Calculated properties

Q: What does transition-state theory on PBE0-D3(BJ) give for the gas-phase reaction AlF3 + H2O → AlF2(OH) + HF (remark: not checked against measurements; the saddle lies below the separated products; the barrier from the reactants' complex may be much higher)?
A: The log10 k_eff (s⁻¹) per molecule at 100 Pa co-reactant pressure and 200 °C is 2.4, the log10 k_eff (s⁻¹) per molecule at 100 Pa co-reactant pressure and 300 °C is 2.6 and the log10 k_eff (s⁻¹) per molecule at 100 Pa co-reactant pressure and 400 °C is 2.8.